{"compound": "titanium carbide Ti4C5", "space_group": "I4/m", "method": "AM05", "mean density of states in a window of roughly ±0.2 eV centred on EF [states/eV per atom]": 0.372}